DFT results

Compound	Method	Remark	Result	experiment
F-43m AlAs(110) on Fm-3m MgSe(100), fit 2	r2SCAN+rVV10 with HSE06 band edges	-	valence-band offset (AlAs minus MgSe) 0.994 eV; conduction-band offset (AlAs minus MgSe) 0.437 eV	-
cubic Rb2O (110) on top of cubic AlP (110)	r2SCAN+rVV10 with HSE06 band edges	-	valence-band offset (Rb2O minus AlP) 1.34 eV; conduction-band offset (Rb2O minus AlP) 1.82 eV	-
3R-CuCrO2 (1-102) on top of cubic InP (100)	r2SCAN+rVV10 with HSE06 band edges	-	valence-band offset (CuCrO2 minus InP) -0.779 eV; conduction-band offset (CuCrO2 minus InP) 1.10 eV	-
orthorhombic ThSe2 (101) on top of hexagonal MoSe2 (0001), fit 2	r2SCAN+rVV10 with HSE06 band edges	-	valence-band offset (ThSe2 minus MoSe2) -0.873 eV; conduction-band offset (ThSe2 minus MoSe2) -1.22 eV	-
trigonal TiS2 (0001) on top of C-type Lu2O3 (110)	r2SCAN+rVV10 with HSE06 band edges	-	valence-band offset (TiS2 minus Lu2O3) 0.714 eV; conduction-band offset (TiS2 minus Lu2O3) -4.39 eV	-
orthorhombic SrCaGe (001) on top of tetragonal Sr4P2O (101)	r2SCAN+rVV10 with HSE06 band edges	-	valence-band offset (SrCaGe minus Sr4P2O) 1.11 eV; conduction-band offset (SrCaGe minus Sr4P2O) 0.0632 eV	-
rhombohedral RbPrSe2 (0001) on top of cubic InP (111)B	r2SCAN+rVV10 with HSE06 band edges	4f levels left out	valence-band offset (RbPrSe2 minus InP) -0.376 eV; conduction-band offset (RbPrSe2 minus InP) 0.757 eV	-
cubic KCl (100) on top of tetragonal AlGaAs2 (100) [zincblende (110)]	r2SCAN+rVV10 with HSE06 band edges	-	valence-band offset (KCl minus AlGaAs2) -2.78 eV; conduction-band offset (KCl minus AlGaAs2) 2.06 eV	-
rhombohedral Ba2NF (0001) on top of zircon-type ZrSiO4 (100)	r2SCAN+rVV10 with HSE06 band edges	-	valence-band offset (Ba2NF minus ZrSiO4) 4.65 eV; conduction-band offset (Ba2NF minus ZrSiO4) -0.00211 eV	-
monoclinic Sc2Si2O7 (010) on top of tetragonal MgF2 (110)	r2SCAN+rVV10 with HSE06 band edges	-	valence-band offset (Sc2Si2O7 minus MgF2) 3.27 eV; conduction-band offset (Sc2Si2O7 minus MgF2) 0.0256 eV	-
F-43m AlP(110) on Pm-3m TlBr(110)	r2SCAN+rVV10 with HSE06 band edges	-	valence-band offset (AlP minus TlBr) 0.682 eV; conduction-band offset (AlP minus TlBr) 1.10 eV	-
tetragonal ScPO4 (110) on top of TiO2 (100) [P42/mnm], fit 2	r2SCAN+rVV10 with HSE06 band edges	-	valence-band offset (ScPO4 minus TiO2) -0.790 eV; conduction-band offset (ScPO4 minus TiO2) 2.54 eV	-
monoclinic BiO2 (11-1) on top of tetragonal CaO2 (001)	r2SCAN+rVV10 with HSE06 band edges	-	valence-band offset (BiO2 minus CaO2) -1.11 eV; conduction-band offset (BiO2 minus CaO2) -3.91 eV	-
orthorhombic RuAs2 (010) on top of cubic Ge (110), fit 2	r2SCAN+rVV10 with HSE06 band edges	-	valence-band offset (RuAs2 minus Ge) -1.10 eV; conduction-band offset (RuAs2 minus Ge) -0.770 eV	-
trigonal Pr2O2S (0001) on top of cubic GaAs (111)B	r2SCAN+rVV10 with HSE06 band edges	4f levels left out	valence-band offset (Pr2O2S minus GaAs) -1.56 eV; conduction-band offset (Pr2O2S minus GaAs) 1.01 eV	-
Amm2 La4O4Se3(100) on P4/nbm BaAl2Te4(100), fit 2	r2SCAN+rVV10 with HSE06 band edges	-	valence-band offset (La4O4Se3 minus BaAl2Te4) 0.0426 eV; conduction-band offset (La4O4Se3 minus BaAl2Te4) 0.260 eV	-
C2/c CaGa4O7(100) on R-3m Cs2O(0001)	r2SCAN+rVV10 with HSE06 band edges	-	valence-band offset (CaGa4O7 minus Cs2O) -3.46 eV; conduction-band offset (CaGa4O7 minus Cs2O) -1.25 eV	-
P-3m1 SrMg2Sb2(10-11) on P21/c CaTiSiO5(100)	r2SCAN+rVV10 with HSE06 band edges	-	valence-band offset (SrMg2Sb2 minus CaTiSiO5) 4.37 eV; conduction-band offset (SrMg2Sb2 minus CaTiSiO5) 0.929 eV	-
tetragonal Tb2O2Te (101) on top of hexagonal MoSe2 (0001), fit 2	r2SCAN+rVV10 with HSE06 band edges	4f levels left out	valence-band offset (Tb2O2Te minus MoSe2) 1.16 eV; conduction-band offset (Tb2O2Te minus MoSe2) 1.53 eV	-
rhombohedral Sb2Te3 (0001) on top of cubic ZnS (110)	r2SCAN+rVV10 with HSE06 band edges	-	valence-band offset (Sb2Te3 minus ZnS) 1.63 eV; conduction-band offset (Sb2Te3 minus ZnS) -1.56 eV	-
R-3m Bi2Se3(0001) on R-3c Al2O3(0001)	r2SCAN+rVV10 with HSE06 band edges	-	valence-band offset (Bi2Se3 minus Al2O3) 1.33 eV; conduction-band offset (Bi2Se3 minus Al2O3) -6.65 eV	-
C2/m Ca3V2O8(100) on C2/m AlNbO4(20-1)	r2SCAN+rVV10 with HSE06 band edges	-	valence-band offset (Ca3V2O8 minus AlNbO4) 0.116 eV; conduction-band offset (Ca3V2O8 minus AlNbO4) 0.00254 eV	-
cubic C (100) on top of cubic Si (100), fit 3	r2SCAN+rVV10 with HSE06 band edges	-	valence-band offset (C minus Si) -0.561 eV; conduction-band offset (C minus Si) 3.63 eV	C on Si: Schottky barrier for holes = 0.45 eV (298 K, mechanically exfoliated graphene contact, p-type Si, approximate), Schottky barrier for electrons = 0.52 eV (single crystal, graphene contact on flat n-type Si, zero bias, ideality factor 3.9, interfacial insulating layer likely, Richardson plot)
rhombohedral CaGa2As2 (10-14) on top of tetragonal BaTiO3 (100)	r2SCAN+rVV10 with HSE06 band edges	-	valence-band offset (CaGa2As2 minus BaTiO3) 3.98 eV; conduction-band offset (CaGa2As2 minus BaTiO3) 1.10 eV	-
wurtzite-stannite Cu2ZnSiS4 (010) on top of hexagonal LaSeF (0001)	r2SCAN+rVV10 with HSE06 band edges	-	valence-band offset (Cu2ZnSiS4 minus LaSeF) -0.971 eV; conduction-band offset (Cu2ZnSiS4 minus LaSeF) -0.719 eV	-
monoclinic Ga2Se3 (010) on top of cubic LaAlO3 (110)	r2SCAN+rVV10 with HSE06 band edges	-	valence-band offset (Ga2Se3 minus LaAlO3) 2.38 eV; conduction-band offset (Ga2Se3 minus LaAlO3) -0.437 eV	-
cubic ZrO2 (111) on top of hexagonal K3P (0001)	r2SCAN+rVV10 with HSE06 band edges	-	valence-band offset (ZrO2 minus K3P) -4.29 eV; conduction-band offset (ZrO2 minus K3P) -0.168 eV	-
B3 BeTe (110) on top of cubic SrTiO3 (110)	r2SCAN+rVV10 with HSE06 band edges	-	valence-band offset (BeTe minus SrTiO3) 3.30 eV; conduction-band offset (BeTe minus SrTiO3) 2.35 eV	-
pyrochlore-type La2Zr2O7 (110) on top of tetragonal CuInS2 (110)	r2SCAN+rVV10 with HSE06 band edges	-	valence-band offset (La2Zr2O7 minus CuInS2) -2.32 eV; conduction-band offset (La2Zr2O7 minus CuInS2) 2.03 eV	-
wolframite-type ZnWO4 (010) on top of orthorhombic AlGaN2 (010) [wurtzite (10-10)]	r2SCAN+rVV10 with HSE06 band edges	-	valence-band offset (ZnWO4 minus AlGaN2) -1.82 eV; conduction-band offset (ZnWO4 minus AlGaN2) -1.86 eV	-
Fm-3m PrN(100) on Fm-3m LiCl(100), fit 2	r2SCAN+rVV10 with HSE06 band edges	4f levels left out	valence-band offset (PrN minus LiCl) 4.44 eV; conduction-band offset (PrN minus LiCl) -3.04 eV	-
orthorhombic CrSBr (001) on top of orthorhombic Si2N2O (110)	r2SCAN+rVV10 with HSE06 band edges	-	valence-band offset (CrSBr minus Si2N2O) -0.0182 eV; conduction-band offset (CrSBr minus Si2N2O) -4.94 eV	-